According to HSE, CoCuP (F-43m, no. 216) (remark: doubtful: a missing or small moment may come from starting with too little spin, or none) has a formation energy from the elements of 0.07 eV atom⁻¹.